First-principles data

crystal  space group  case  theory  surface energy [J/m2]
ScCuAl  Amm2  (101) surface  r²SCAN  1.62